Calculated properties

| Formula | Space group | Functional | Remark | Result |
|---|---|---|---|---|
| Si20H46N2O2Zn2 | No. 2 | SevenNet-l3i5+D3(BJ) (machine-learned potential) | doubtful: it relaxed to a cell whose proportions differ from the given one's by over 8% | formation energy -0.07 eV atom⁻¹ |
| Au5Zn | No. 189 | LDA (VWN) | - | calculated bandgap energy 0.00 eV |